Computed values

crystal & system & functional & remark & result \\
\hline
scission of surface-bound Al(CH₃)Cl into surface-bound AlCl and CH₃ on the Al/Ru termination of RuAl(110) & - & harmonic transition-state theory on r²SCAN+rVV10//rev-vdW-DF2 & the same calculation in rev-vdW-DF2 missed its lab check on barriers; the slab's lower magnetic state isn't used & log10(k1/s⁻¹), forward step, T = 200 °C 10.4; log10(k1/s⁻¹), forward step, T = 300 °C 10.6; log10(k1/s⁻¹), forward step, T = 400 °C 10.8; common logarithm of the rate constant of the back reaction in s⁻¹ per site, at 300 °C and unit coverages 9.9 \\
reaction Al(CH3CH(CH2)CH3)3* → Al(CH3CH(CH2)CH3)2* + CH3CH(CH2)CH3* on Al/Cu-terminated η2-CuAl(001) (axes b < c < a) & - & harmonic transition-state theory on r²SCAN+rVV10//rev-vdW-DF2 & the same calculation in rev-vdW-DF2 missed its lab check on barriers; a pose with a barely broken bond is lower & log10(k1/s⁻¹), forward step, T = 200 °C 10.0; log10(k1/s⁻¹), forward step, T = 300 °C 10.4; log10(k1/s⁻¹), forward step, T = 400 °C 10.7 \\
reaction Rh(C2H4)2(Cp)* → Rh(C2H4)(Cp)* + C2H4* on Rh(111) precovered with 12.7 H per nm² & periodic surface cell of 1.57 square nanometres & harmonic transition-state theory on r²SCAN+rVV10//rev-vdW-DF2 & the same calculation in rev-vdW-DF2 missed its lab check on clean surfaces' barriers; only an estimate, as no saddle converged; the slab's lower magnetic state isn't used; may be too fast, as any rise to the separated fragments isn't counted & log10(k1/s⁻¹), forward step, T = 200 °C 0.7; log10(k1/s⁻¹), forward step, T = 300 °C 3.2; log10(k1/s⁻¹), forward step, T = 400 °C 4.9 \\
reaction Ru(cymene)(chd)* → Ru(cyclo[CH2CHCHCHCHCH])(cymene)* + H* on Ru(0001) precovered with 5.7 CO per nm² & 1.59 nm² cell, chd: 1,3-cyclohexadiene, cymene: p-cymene & harmonic transition-state theory on r²SCAN+rVV10//rev-vdW-DF2 & the same calculation in rev-vdW-DF2 missed its lab check on clean surfaces' barriers; may be too fast, as any rise to the separated fragments isn't counted & log10(k1/s⁻¹), forward step, T = 200 °C 5.9; log10(k1/s⁻¹), forward step, T = 300 °C 7.2; log10(k1/s⁻¹), forward step, T = 400 °C 8.2 \\
reaction Ir(EtCp)(chd)* + O* → Ir(EtCp)* + cyclo[CH(O)CHCH2CH2CHCH]* on Ir(111) precovered with 7.4 O per nm² & 1.61 nm² cell, chd: 1,3-cyclohexadiene & harmonic transition-state theory on r²SCAN+rVV10//rev-vdW-DF2 & the same calculation in rev-vdW-DF2 missed its lab check on clean surfaces' barriers; includes a transfer of charge that depends on the cell, and is probably overstated; an adsorbed state may be short-lived; DFT didn't follow the whole path; may be too fast, as any rise to the separated fragments isn't counted & log₁₀(k1/s⁻¹), forward step, per site with θ = 1 for each adsorbed reactant, T = 200 °C -1.3; log₁₀(k1/s⁻¹), forward step, per site with θ = 1 for each adsorbed reactant, T = 300 °C 1.0; log₁₀(k1/s⁻¹), forward step, per site with θ = 1 for each adsorbed reactant, T = 400 °C 2.6 \\
AlH(CH₃)₂* → Al(CH₃)₂* + H* over Al-terminated Al₃Ta(110) in the presence of 8.6 CH₃O per nm² & periodic surface cell of 1.4 square nanometres & harmonic transition-state theory on rev-vdW-DF2 & this method missed its lab check on clean surfaces' barriers; the surface itself rearranges; the layer rearranges into a higher form than its reference, and a lower one may exist; an adsorbed state may be short-lived; the layer has a lower arrangement that the search missed; the barrier may be too low, as DFT didn't follow the whole path & log10(k1/s⁻¹), forward step, T = 200 °C 6.7; log10(k1/s⁻¹), forward step, T = 300 °C 7.7; log10(k1/s⁻¹), forward step, T = 400 °C 8.4 \\
bond scission step SiH₃N(CH₃)₂* → SiH₂N(CH₃)₂* + H* on the Ni/Si-terminated (111) facet of NiSi decorated with Ni adatoms at 7.8 nm⁻² & periodic surface cell of 1.16 square nanometres & harmonic transition-state theory on RPBE//rev-vdW-DF2 & an adsorbed state may be short-lived; it may split as it lands; may be too fast, as any rise to the separated fragments isn't counted & log10(k1/s⁻¹), forward step, T = 200 °C 13.0; log10(k1/s⁻¹), forward step, T = 300 °C 13.1; log10(k1/s⁻¹), forward step, T = 400 °C 13.1 \\
AlClI–Cl bond-breaking step AlCl₂I* → AlClI* + Cl* on Al-terminated D023-ZrAl₃(110) & - & harmonic transition-state theory on rev-vdW-DF2 & this method missed its lab check on barriers & log10(k1/s⁻¹), forward step, T = 200 °C 11.7; log10(k1/s⁻¹), forward step, T = 300 °C 11.9; log10(k1/s⁻¹), forward step, T = 400 °C 12.0; common logarithm of the rate constant of the back reaction in s⁻¹ per site, at 300 °C and unit coverages 11.0; log10 of the probability of reaction per surface impingement from the gas at 300 °C 0.0 \\
the reaction RhCl3* → RhCl2* + Cl* on Al/Rh-terminated RhAl(110) precovered with 4.9 C2H5 per nm² & 1.01 nm² cell & harmonic transition-state theory on r²SCAN+rVV10//rev-vdW-DF2 & the same calculation in rev-vdW-DF2 missed its lab check on clean surfaces' barriers; the layer rearranges into a higher form than its reference, and a lower one may exist; may be too fast, as any rise to the separated fragments isn't counted; further bonds break past the saddle & log10(k1/s⁻¹), forward step, T = 200 °C 12.2; log10(k1/s⁻¹), forward step, T = 300 °C 12.5; log10(k1/s⁻¹), forward step, T = 400 °C 12.6; log10 of the unblocked reaction probability per gas-surface encounter at 300 °C (no blocking by the layer) 0.0 \\
the reaction Si3H8* → SiH3SiHSiH3* + H* on Si-terminated tetragonal WSi2(112) precovered with 4.8 CH3 per nm² & 1.24 nm² cell & harmonic transition-state theory on r²SCAN+rVV10//rev-vdW-DF2 & the same calculation in rev-vdW-DF2 missed its lab check on clean surfaces' barriers; the barrier may be too high, as the path starts above the reactants' lowest state; the surface itself rearranges; the layer rearranges into a higher form than its reference, and a lower one may exist & log10(k1/s⁻¹), forward step, T = 200 °C -1.7; log10(k1/s⁻¹), forward step, T = 300 °C 0.8; log10(k1/s⁻¹), forward step, T = 400 °C 2.5; log10 of the unblocked reaction probability per gas-surface encounter at 300 °C (no blocking by the layer) -13.2 \\
the reaction Al(CH3)3Cl* → Al(CH3)3* + Cl* on Al/Cu-terminated θ-CuAl2(101) & - & harmonic transition-state theory on RPBE//rev-vdW-DF2 & only an estimate, as no saddle converged & log10(k1/s⁻¹), forward step, T = 200 °C 12.5; log10(k1/s⁻¹), forward step, T = 300 °C 12.7; log10(k1/s⁻¹), forward step, T = 400 °C 12.8; common logarithm of the rate constant of the back reaction in s⁻¹ per site, at 300 °C and unit coverages 11.9 \\
surface decomposition of SiFN(CH₃)₂* to SiN(CH₃)₂* + F* on the Si termination of Mo₅Si₃(110) & - & harmonic transition-state theory on optB88-vdW//rev-vdW-DF2 & the same calculation in rev-vdW-DF2 missed its lab check on barriers & log10(k1/s⁻¹), forward step, T = 200 °C 5.1; log10(k1/s⁻¹), forward step, T = 300 °C 6.4; log10(k1/s⁻¹), forward step, T = 400 °C 7.4; common logarithm of the rate constant of the back reaction in s⁻¹ per site, at 300 °C and unit coverages 8.7 \\
the reaction Al(CH3CH(CH2)CH3)F* → AlF* + CH3CH(CH2)CH3* on Al-terminated Ni2Al3(10-11) & - & harmonic transition-state theory on rev-vdW-DF2 & this method missed its lab check on barriers & log10(k1/s⁻¹), forward step, T = 200 °C 5.4; log10(k1/s⁻¹), forward step, T = 300 °C 6.6; log10(k1/s⁻¹), forward step, T = 400 °C 7.5; common logarithm of the rate constant of the back reaction in s⁻¹ per site, at 300 °C and unit coverages 3.2 \\
the reaction CH3C(CH3)O* → CH3C(CH2)O* + H* on W(110) & - & harmonic transition-state theory on r²SCAN+rVV10//rev-vdW-DF2 & the same calculation in rev-vdW-DF2 missed its lab check on barriers & log10(k1/s⁻¹), forward step, T = 200 °C 9.5; log10(k1/s⁻¹), forward step, T = 300 °C 10.1; log10(k1/s⁻¹), forward step, T = 400 °C 10.5; common logarithm of the rate constant of the back reaction in s⁻¹ per site, at 300 °C and unit coverages 1.9; log10 of the probability of reaction per surface impingement from the gas at 300 °C 0.0 \\
reaction Co(acac)2* → Co(acac)* + acac* on Co/Si-terminated CoSi(100) precovered with 1.9 acac per nm² & 1.56 nm² cell, acac: acetylacetonate & harmonic transition-state theory on r²SCAN+rVV10//rev-vdW-DF2 & the same calculation in rev-vdW-DF2 missed its lab check on clean surfaces' barriers; the energy of spin polarization is rev-vdW-DF2's; a lower path may have been missed; only an estimate, as no saddle converged; the slab's lower magnetic state isn't used; may be too fast, as any rise to the separated fragments isn't counted; may be off by tenths of an eV, from the treatment of spin; may be bound too weakly, as this method favours another spin & log10(k1/s⁻¹), forward step, T = 200 °C -16.4; log10(k1/s⁻¹), forward step, T = 300 °C -11.5; log10(k1/s⁻¹), forward step, T = 400 °C -8.0 \\
scission of surface-bound CHCHCHCHCH into surface-bound CHCHCH and C₂H₂ on the Co/Si termination of CoSi₂(110) & - & harmonic transition-state theory on r²SCAN+rVV10//rev-vdW-DF2 & the same calculation in rev-vdW-DF2 missed its lab check on barriers & log10(k1/s⁻¹), forward step, T = 200 °C 5.3; log10(k1/s⁻¹), forward step, T = 300 °C 6.6; log10(k1/s⁻¹), forward step, T = 400 °C 7.5; common logarithm of the rate constant of the back reaction in s⁻¹ per site, at 300 °C and unit coverages -4.2 \\
the reaction CH2C(O)CHCO* → CH2C(CH)O* + CO* on Pt(111) & - & harmonic transition-state theory on rev-vdW-DF2 & this method missed its lab check on barriers & log10(k1/s⁻¹), forward step, T = 200 °C 5.0; log10(k1/s⁻¹), forward step, T = 300 °C 6.7; log10(k1/s⁻¹), forward step, T = 400 °C 7.9; common logarithm of the rate constant of the back reaction in s⁻¹ per site, at 300 °C and unit coverages 1.1 \\
the reaction Ti(Cp)* + H* → Ti* + CpH* on Si/Ti-terminated Ti5Si3(0001) & - & harmonic transition-state theory on RPBE//rev-vdW-DF2 & the program warned about an electronic state; the path's real top is probably higher; only an estimate, as no saddle converged & log₁₀(k1/s⁻¹), forward step, per site with θ = 1 for each adsorbed reactant, T = 200 °C -25.3; log₁₀(k1/s⁻¹), forward step, per site with θ = 1 for each adsorbed reactant, T = 300 °C -18.8; log₁₀(k1/s⁻¹), forward step, per site with θ = 1 for each adsorbed reactant, T = 400 °C -14.3; common logarithm of the rate constant of the back reaction in s⁻¹ per site, at 300 °C and unit coverages 4.0 \\
Si₂Cl₆(a) → SiCl₂SiCl₃(a) + Cl(a) on Si-terminated NbSi₂(10-12) predosed to a coverage of 5.2 Br atoms/nm² & periodic surface cell of 1.53 square nanometres & harmonic transition-state theory on optB88-vdW//rev-vdW-DF2 & the same calculation in rev-vdW-DF2 missed its lab check on clean surfaces' barriers; the surface itself rearranges; DFT didn't follow the whole path; may be too fast, as any rise to the separated fragments isn't counted & log10(k1/s⁻¹), forward step, T = 200 °C 1.8; log10(k1/s⁻¹), forward step, T = 300 °C 3.5; log10(k1/s⁻¹), forward step, T = 400 °C 4.8 \\
H transfer from adsorbed Mo(N(CH₃)₂)4 to the surface to form Mo(CH₃NCH₂)(N(CH₃)₂)3* + H* on Mo(321) already covered with 5.4 Al atoms/nm² & periodic surface cell of 1.67 square nanometres & harmonic transition-state theory on RPBE//rev-vdW-DF2 & may be too fast, as any rise to the separated fragments isn't counted; the reactant is unbound in this method, so this means little & log10(k1/s⁻¹), forward step, T = 200 °C 11.5; log10(k1/s⁻¹), forward step, T = 300 °C 11.8; log10(k1/s⁻¹), forward step, T = 400 °C 12.0 \\
SiI₂N(CH₃)₂(ads) → N(CH₃)₂(ads) + SiI₂(ads) on HfSi(210) (Si termination, cell axes b < c < a) & - & harmonic transition-state theory on RPBE//rev-vdW-DF2 & only an estimate, as no saddle converged & log10(k1/s⁻¹), forward step, T = 200 °C 7.7; log10(k1/s⁻¹), forward step, T = 300 °C 8.5; log10(k1/s⁻¹), forward step, T = 400 °C 9.1; common logarithm of the rate constant of the back reaction in s⁻¹ per site, at 300 °C and unit coverages 8.7 \\
SiH₃CH₃* dissociation into SiH₂CH₃* and H* on the Si-terminated (112) surface of tetragonal MoSi₂ with 12.1 preadsorbed O atoms per nm² & periodic surface cell of 1.24 square nanometres & harmonic transition-state theory on RPBE//rev-vdW-DF2 & the surface itself rearranges; the layer has a lower arrangement that the search missed; may include a further rebuilding of the surface & log10(k1/s⁻¹), forward step, T = 200 °C -2.7; log10(k1/s⁻¹), forward step, T = 300 °C 0.0; log10(k1/s⁻¹), forward step, T = 400 °C 1.9; common logarithm of the rate constant of the back reaction in s⁻¹ per site, at 300 °C and unit coverages 1.3 \\
reaction Si(CH3)3(N(C(CH3)(NCH(CH3)2))(CH(CH3)2))* → Si(CH3)2(N(C(CH3)(NCH(CH3)2))(CH(CH3)2))* + CH3* on Co(0001) & - & harmonic transition-state theory on optB88-vdW//rev-vdW-DF2 & the same calculation in rev-vdW-DF2 missed its lab check on barriers & log10(k1/s⁻¹), forward step, T = 200 °C -6.5; log10(k1/s⁻¹), forward step, T = 300 °C -3.8; log10(k1/s⁻¹), forward step, T = 400 °C -1.9; common logarithm of the rate constant of the back reaction in s⁻¹ per site, at 300 °C and unit coverages -8.4; log10 of the probability of reaction per surface impingement from the gas at 300 °C -11.7 \\
reaction Pt(CO)* → Pt* + CO* on Si-terminated PtSi(011) (axes b < a < c) precovered with 5.1 Cl per nm² & periodic surface cell of 1.58 square nanometres & harmonic transition-state theory on optB88-vdW//rev-vdW-DF2 & the same calculation in rev-vdW-DF2 missed its lab check on clean surfaces' barriers; the surface itself rearranges & log10(k1/s⁻¹), forward step, T = 200 °C -2.8; log10(k1/s⁻¹), forward step, T = 300 °C -0.2; log10(k1/s⁻¹), forward step, T = 400 °C 1.6; common logarithm of the rate constant of the back reaction in s⁻¹ per site, at 300 °C and unit coverages 12.4 \\
Ti(CH₃)Cl* → TiCl* + CH₃* on the Si/Ti-terminated C54-TiSi₂(131) surface, indexed with a < b < c & - & harmonic transition-state theory on RPBE//rev-vdW-DF2 & the surface itself rearranges & log10(k1/s⁻¹), forward step, T = 200 °C -0.8; log10(k1/s⁻¹), forward step, T = 300 °C 1.7; log10(k1/s⁻¹), forward step, T = 400 °C 3.5; common logarithm of the rate constant of the back reaction in s⁻¹ per site, at 300 °C and unit coverages 9.4 \\
reaction cyclo[CH(SiI)CHCHCHCH]* → (Cp)* + SiI* on Si-terminated ZrSi₂(021) (axes c < a < b) & - & harmonic transition-state theory on RPBE//rev-vdW-DF2 & - & log10(k1/s⁻¹), forward step, T = 200 °C 11.5; log10(k1/s⁻¹), forward step, T = 300 °C 12.0; log10(k1/s⁻¹), forward step, T = 400 °C 12.3; common logarithm of the rate constant of the back reaction in s⁻¹ per site, at 300 °C and unit coverages 4.7 \\
the reaction Ni(CH2CHCH2)(Cp)* → Ni(CH2CHCH2)* + (Cp)* on Si-terminated NiSi2(111) precovered with 15.6 Ni per nm² & 1.15 nm² cell & harmonic transition-state theory on optB88-vdW//rev-vdW-DF2 & the same calculation in rev-vdW-DF2 missed its lab check on clean surfaces' barriers; close to its periodic image, so may depend on the cell's size; may be too fast, as any rise to the separated fragments isn't counted & log10(k1/s⁻¹), forward step, T = 200 °C 12.2; log10(k1/s⁻¹), forward step, T = 300 °C 12.4; log10(k1/s⁻¹), forward step, T = 400 °C 12.6; log10 of the probability of reaction per surface impingement from the gas at 300 °C 0.0 \\
scission of surface-bound Hf(NH₂)F₃ into surface-bound HfF₃ and NH₂ on the Hf/N termination of HfN(100) & - & harmonic transition-state theory on rev-vdW-DF2 & this method missed its lab check on barriers & log10(k1/s⁻¹), forward step, T = 200 °C 0.7; log10(k1/s⁻¹), forward step, T = 300 °C 2.9; log10(k1/s⁻¹), forward step, T = 400 °C 4.5; common logarithm of the rate constant of the back reaction in s⁻¹ per site, at 300 °C and unit coverages 10.6 \\
Al(C₂H₅)₃* → Al(C₂H₅)₂* + C₂H₅* on the Al/Co-terminated CoAl(110) surface with 14.3 preadsorbed Al atoms/nm² & periodic surface cell of 0.91 square nanometres & harmonic transition-state theory on rev-vdW-DF2 & this method missed its lab check on clean surfaces' barriers; an adsorbed state may be short-lived; it may split as it lands; the saddle has no imaginary mode on a rigid slab; may be too fast, as any rise to the separated fragments isn't counted & log10(k1/s⁻¹), forward step, T = 200 °C 12.6; log10(k1/s⁻¹), forward step, T = 300 °C 12.7; log10(k1/s⁻¹), forward step, T = 400 °C 12.7 \\